Zr2NbTi3Ge2Si (Amm2) was studied in DFT-PBEsol, where its volume equals 16.9 Å³/atom.
Y<sub>2</sub>Ir<sub>3</sub>PdGa<sub>4</sub> (C222) was studied in mBEEF, where its density of states within about 0.4 eV of the Fermi energy equals 0.514 states/eV per atom.